First-principles data

r2SCAN predicts that Cr3MnB4 (space group Pmm2) has a number of electrons in occupied 3d states per Cr atom of 5.1, a centre of gravity of the occupied Cr 3d states with respect to the Fermi energy of -2.83 eV, a number of electrons in occupied 3d states per Mn atom of 5.7, a centre of gravity of the occupied Mn 3d states with respect to the Fermi energy of -2.90 eV, a number of electrons in occupied 2p states per B atom of 2.6 and a centre of gravity of the occupied B 2p states with respect to the Fermi energy of -5.32 eV.

r2SCAN predicts that Ni14PtSn (space group Amm2, orthorhombic) has a theoretical band gap Eg of 0.0 eV.